Computed values

crystal & symmetry & case & method & remark & result \\
\hline
TlGaNP & R3m, No. 160 & pressurized to 3 GPa & r²SCAN+D3(BJ) & - & V/N 17.2 Å³/atom \\
rhombohedral BiAlO$_{3}$ & - & - & DFT-r2SCAN & doubtful: it includes the strain energy of another functional's geometry & formation energy from the elements -2.26 eV atom⁻¹ \\
FeCoMnNi & Pmmm & - & PET-OMat-S (machine-learned potential) & without LO-TO splitting & ω$_{max}$(Γ) 286 1/cm \\
TeSO$_{6}$ & R-3, No. 148 & pressurized to 1.5 GPa & HSE06@PBE & - & computed band gap E$_{g}$ 2.87 eV \\
Pd$_{3}$Cd$_{3}$Sb$_{2}$ (palladium cadmium antimonide) & Pm, No. 6 & biaxial ε$_{∥}$ = +3%, (010) plane & revPBE & - & electronic DOS g(E$_{F}$) 0.425 states/eV per atom \\
trigonal elemental selenium & P3$_{2}$21, No. 154 & - & PET-MAD-S 1.6 (machine-learned potential) & - & frequency of the lowest Γ-point optical mode (negative values denote imaginary frequencies) 73.16 1/cm \\
SnSiO4 & P63mc & - & SevenNet-0+D3(BJ) (machine-learned potential) & without LO-TO splitting & ω$_{max}$(Γ) 1147 1/cm \\
γ-Ge3N4 & Fd-3m & - & PET-OMAD-S (machine-learned potential) & - & V/N 9.9 Å³/atom \\
ordered Ge$_{0.25}$Si$_{0.75}$ & P-4m2, No. 115 & - & DFT-PBEsol & - & V/N 20.6 Å³/atom \\
ordered TiSi$_{0.5}$Ge$_{1.5}$ & Pc, No. 7 & - & revTPSS & - & near-Fermi-level density of states (DOS, window half-width ≈ 0.4 eV) 0.356 states/eV per atom \\
Mn2Co5Ni & P4/mmm & - & PET-OMat-S (machine-learned potential) & - & elastic stiffness constant C$_{44}$ 153.0 GPa; ν$_{VRH}$ 0.151; longitudinal sound velocity v$_{l}$ (polycrystalline) 5.349 km s⁻¹; shear sound speed (polycrystalline) 3.431 km s⁻¹; θ$_{D}$ from the mean sound velocity 507.4 K \\
GeSiCSn & Pmm2, No. 25 & pressurized to 8 GPa & PET-MAD-S 1.6 (machine-learned potential) & - & V/N 16.8 Å³/atom \\